According to PET-MAD-S 1.6 (machine-learned potential), HfPd$_2$Cu intermetallic (P4/mmm) has an E$_{form}$ of -0.57 eV atom⁻¹.
According to r2SCAN, ScAgSe2 (R-3m) has an E$_{form}$ of -1.25 eV atom⁻¹.
According to PET-OMat-S (machine-learned potential), Ni3PdPt4Bi8 (P-3m1) has an E$_{form}$ of -0.17 eV atom⁻¹.
According to RPA@r²SCAN, InGe$_2$ (indium germanide) (I4/mmm) (remark: doubtful: it includes the strain energy of another functional's geometry) has an E$_{form}$ of 0.37 eV atom⁻¹.
According to PET-MAD-S 1.6 (machine-learned potential), Bi$_2$RhIrBa$_2$F$_2$ (P-4m2) has an E$_{form}$ of -1.82 eV atom⁻¹.
According to PET-OMat-S (machine-learned potential), MnBSi (P2$_1$/m) has an E$_{form}$ of -0.34 eV atom⁻¹.
According to WC, IrCoPb2 (P4/mmm) has an E$_{form}$ of 0.56 eV atom⁻¹.
At the MACE-MPA-0 (machine-learned potential) level, Ag2ZnSnOTe3 (Cm) shows an E$_{form}$ of -0.40 eV atom⁻¹.
At the LDA level, Y$_3$CuSe$_6$ (yttrium copper selenide) (P-1) (remark: doubtful: it includes the strain energy of another functional's geometry) shows an E$_{form}$ of -1.34 eV atom⁻¹.
According to PET-OMAD-S (machine-learned potential), ZnBeCdMgS$_4$ (I-4) has an E$_{form}$ of -0.96 eV atom⁻¹.
At the GAM level, Zn$_5$In$_2$S$_8$ (zinc indium sulfide) (I-4m2) (remark: doubtful: it includes the strain energy of another functional's geometry) shows an E$_{form}$ of -0.58 eV atom⁻¹.
According to SevenNet-l3i5 (machine-learned potential), Ag$_2$Zn$_2$F$_7$ (silver zinc fluoride) (C2/m) (remark: doubtful: it relaxed to a cell whose proportions differ from the given one's by over 8%) has an E$_{form}$ of -1.74 eV atom⁻¹.
According to r²SCAN+D3(BJ), CdSe (P63/mmc) (started as C2/m) has an E$_{form}$ of -0.63 eV atom⁻¹. In experiments on CdSe (α, P63mc), the formation enthalpy is -143.8 kJ/mol, or -0.7452 eV/atom (298.15 K, second law evaluation, transpiration vapour pressure).
According to PET-MAD-S 1.6 (machine-learned potential), SnPo (F-43m) has an E$_{form}$ of 0.12 eV atom⁻¹.
At the rVV10 level, Ca6SO2F6 (P-31m) shows an E$_{form}$ of -3.55 eV atom⁻¹.
At the r2SCAN level, SrMg2PbGe (I4mm) shows an E$_{form}$ of -0.47 eV atom⁻¹.
According to RPA@r²SCAN, In2SSe2 (R3m) has an E$_{form}$ of -0.67 eV atom⁻¹.
At the MACE-MPA-0 (machine-learned potential) level, FeAu$_8$ intermetallic (I4/mmm) shows an E$_{form}$ of 0.06 eV atom⁻¹.
At the PBEsol+D3 level, HgIn2Se4 (I-4) shows an E$_{form}$ of -0.50 eV atom⁻¹.
At the r²SCAN-L level, HfAu$_5$ intermetallic (Cmmm) (remark: doubtful: it includes the strain energy of another functional's geometry) shows an E$_{form}$ of -0.23 eV atom⁻¹.
According to N12, KInI3 (R-3) has an E$_{form}$ of -0.82 eV atom⁻¹.
According to mBEEF, VIrCoNi intermetallic (Pmmm) (remark: doubtful: it includes the strain energy of another functional's geometry) has an E$_{form}$ of -0.37 eV atom⁻¹.
At the SOGGA level, Ag5SbTe4 (C2/m) shows an E$_{form}$ of 0.03 eV atom⁻¹.
At the PBEsol level, Al3B3N4As2 (P3m1) shows an E$_{form}$ of -0.52 eV atom⁻¹.